Simulation summary

## chalcopyrite GaAlAs2
r2SCAN+rVV10 results
shear modulus: 46 GPa
Young's modulus: 115 GPa